Calculated properties

[r²SCAN] Pb₄STe₃ (space group R-3m), +1.5% biaxial strain in the (0001) plane: mean electron effective mass = 0.53 m_e
[PBEsol] GaNbO₄ (space group C2/m), +1.5% uniaxial strain along [100]: mean electron effective mass = 1.82 m_e